| Formula | Space group | Case | Theory | Remark | Result |
|---|---|---|---|---|---|
| La2NiGa10 | I4/mmm | cell and coordinates from the r²SCAN meta-GGA | LAK + Boltzmann transport with a constant mean free path | the same calculation in r2SCAN missed its lab check; so anisotropic that a polycrystal's value can lie far from the mean | 295 K Hall concentration (unsigned, from the mean Hall coefficient) 0.518 ×10²² cm⁻³; μ_H/λ at 295 K (mean free path λ in nm) 3.86 cm2/V·s |
| HCOOH* dissociation to COOH* + H* on F/Mo(110) with 7.1 F atoms/nm² | - | cell cross-section 1.12 nm^2 | optB88-vdW//rev-vdW-DF2 | the same calculation in rev-vdW-DF2 missed its lab check on clean surfaces' barriers; the barrier may be too high, as the path starts above the reactants' lowest state; the layer rearranges into a higher form than its reference, and a lower one may exist | E_a of the reverse step, with the products adsorbed apart as the reference 0.72 eV; transition-state destabilisation relative to the clean surface, both energies referenced to the gas (positive = less stable) 0.49 eV |
| oxidation of the Ge–H bond in the Ge cluster model GeH(GeH3)F-H by peracetic acid in aqueous solution | - | reactants plus 3 explicit H2O, etchant conc. 1 M, multistep oxidative route | LC-ωPBE-D3(BJ)/SMD//B3LYP-D4 | this method missed its lab check; the change with temperature is unreliable; B3LYP-D4 and ωB97M-V disagree, so the saddle may be misplaced; ωB97M-V's barriers for Ge and SiGe are far above those from measured etch rates | lg(k/s⁻¹) per bond from Eyring theory at 80 °C and c(etchant) = 1 mol/L -11.6 |
| amorphous Ga-Zn mixed oxide with a molar Ga-to-Zn ratio of 2:1 | - | Zn atom (bonded to 4 O at 1.89 to 1.99 Å), pristine structure from quench run 1 | LAK on r2SCAN geometries | such values missed their lab check; a learned potential made the glass | zinc-67 quadrupolar coupling C_Q 25.7 MHz |
| OH-covered a-InGaZnO4 with 6.9 OH nm⁻² | - | reaction O-H* + O-Hf(NMe2)3* → (O)2Hf(NMe2)2* + HNMe2 (later ligand exchange; following O-H* + Hf(NMe2)4 → O-Hf(NMe2)3* + HNMe2; the grafted Hf is bonded to one O and one OH of the surface), periodic surface cell, 1.16 nm² | HSE06-D3(BJ)//r2SCAN+rVV10 | r2SCAN+rVV10 missed its lab check on barriers; a lower path may exist; may be largely strain; one patch of a glass that a learned potential made; other bonds change too | reverse barrier height with respect to the products in their adsorbed state 0.91 eV; overall barrier height, largest energy difference between any state and a later, higher one, counting desorption 0.94 eV |
| In-Ga-Zn oxide (amorphous, 1:3:2 metal atomic ratio) | - | Ga atom (bonded to 4 O at 1.79 to 1.93 Å), pristine structure from quench run 2 | r2SCAN with semicore states | such values missed their lab check; a learned potential made the glass | ⁷¹Ga QCC (C_Q) -24.0 MHz |
| CH3N(CH3)CH2CH2NCH3 adsorbed on Ni/Si-terminated NiSi(111) | - | - | rev-vdW-DF2 | - | d_min(N–Si), adsorbate N to surface Si 1.75 angstrom; length of the longest C-N bond within the adsorbed species 1.49 angstrom; carbon–carbon bond length in the adsorbate 1.54 angstrom |
| one Mo atom on a freestanding ML h-BN membrane with a single B-site vacancy (V_B) | - | adsorption minimum, periodically repeated 71-atom sheet | r2SCAN+rVV10 | - | highest occupied eigenvalue aligned to the electrostatic vacuum potential on the atom's side -4.37 eV; ε_LUMO relative to E_vac on the atom's side -1.96 eV |
| surface reaction NH3_ads + I_ads → NH2_ads + HI_ads on Si-terminated CoSi2(111) | - | - | RPBE//rev-vdW-DF2 | not checked against measurements | ΔE_rxn (species adsorbed separately) 1.05 eV |
| an extra Rh atom in hydrogenated amorphous silicon carbonitride (SiCN:H) with 39% H | - | charge -1, Fermi level at mid-gap, mean over cells' lowest sites | DD-PBE0 on r2SCAN geometries | not checked against measurements; the glass is a bond-switching model | dissolution energy with respect to a free Rh atom -2.66 eV |
| Cl + Co system (two neutral atoms in free space) | - | lowest-lying state found, classical elastic scattering, repulsive part of the interaction, vs. relative kinetic energy | scalar-relativistic LDA | not checked against measurements | momentum-transfer cross section at 100 eV 2.86 Å²; momentum-transfer cross section at 300 eV 1.75 Å²; momentum-transfer cross section at 1000 eV 0.929 Å²; momentum-transfer cross section at 3000 eV 0.439 Å² |
| Cl on O's site in a stack of monoclinic HfO2(010) between W(110) electrodes with 5.6 more O per nm² | - | 2.1 Å from the electrode's outer plane at interface 1, at a site bonded to 2 Hf + 2 W, 9.4×10¹³ per cm² | PBEsol | one site in one model; the defect moves or rebonds away from this site; includes another atom's leaving its site | defect-induced gain in Bader electrons of the electrode 0.49; net atomic charge of Cl from Bader analysis -0.71 e |
| bare, unpassivated (110) InP | - | surface In atom (bonded to 3 P, and to N of the adsorbate; 0.1 Å below the adsorbate-free surface's top heavy atom; one of 2 alike) beside the adsorbed product of the step Hf(NMe2)4 → Hf(NMe2)3* + NMe2*, 0.68 nm⁻² coverage | r2SCAN on r2SCAN+rVV10 geometries | the product may have lower forms | ground-state Bader charge of In 1.12 e; Q_Bader of In (final state, incl. core-hole charge) 1.30 e; range of initial-state In 3d5/2 core-level shifts among like atoms (max − min) 0.31 eV |
| Ru(0001) surface with a 1/4 ML p(2×2) oxygen adlayer in hcp hollow sites | - | surface Ru atom (bonded to H and 9 Ru; 1.2 Å below the adsorbate-free surface's top heavy atom; one of 2 alike) beside reacted SiH3Cl (split into ClHSi (on O and Ru) and 2 × H (on Ru)), 0.99 nm⁻² coverage | RPBE ΔSCF on r2SCAN+rVV10 geometries | its lab check passed, but had no case like this; other products may be lower | Ru 3d5/2 core-level binding energy (CLBE, Fermi-level reference, aligned to one measured peak) 279.56 eV; Ru 3d5/2 relative binding energy (substrate line set to zero) -0.44 eV |
| gaseous MoCl4(PMe3) | - | name: tetrachloro(trimethylphosphine)molybdenum | ωB97X-D3(BJ) | - | Hirshfeld atomic charge of Mo 0.52 e; least positive Hirshfeld charge at a single Cl center -0.28 e; highest Hirshfeld charge on any Cl atom -0.17 e; Hirshfeld charge on the trimethylphosphine ligand 0.28 e; Hirshfeld spin population on the Mo atom 1.56; minimum Cl atomic spin population (Hirshfeld) 0.09 |
| LiRh3 | Imm2 | cell edges ordered a < c < b | PBEsol + Boltzmann transport with electron-phonon scattering | the same calculation in r2SCAN missed its lab check | electrical resistivity due to phonon scattering at 295 K, current along a 7.65 μΩ-cm; electrical resistivity due to phonon scattering at 295 K, current along b 18.4 μΩ-cm; ρ_c(295 K), phonon-limited 12.2 μΩ-cm; electron-phonon resistivity ρ_e-ph at 295 K (inverse of the orientationally averaged conductivity) 11.2 μΩ-cm; EMFP at 295 K (ρλ product / phonon-limited resistivity) 5.67 nm |